Computed values

MgInAlSnSb4 (I-4) by r2SCAN -> mass per unit volume 4.80 g/cm^3, energy relative to the most stable decomposition products 6 meV atom⁻¹, crystal binding energy relative to isolated atoms 2.88 eV atom⁻¹
PbGe2Te3 (P3m1) by HSE06 -> computed E_gap 0.99 eV
BaSr3Zn4Sn19 (R3m) by r²SCAN+rVV10 -> magnetic moment 0.00 Bohr magnetons per atom
Sm2SbSi6N11 (P4bm) by r2SCAN (remark: 4f moments left out) -> magnetic moment 0.00 Bohr magnetons per atom
LiAuSb (P6_3/mmc) by PBEsol -> magnetic moment 0.00 Bohr magnetons per atom
fluorite-type RaF2(211) surface by r2SCAN -> surface energy per unit area 0.49 J/m²
Tl2SrSb4Si4O20(11-1) surface (Pc) by r²SCAN+rVV10 (remark: perhaps lowered by a distortion) -> surface energy per unit area 1.41 J/m²
MoO3 (C2/m) by r²SCAN+rVV10 -> magnetic moment 0.00 Bohr magnetons per atom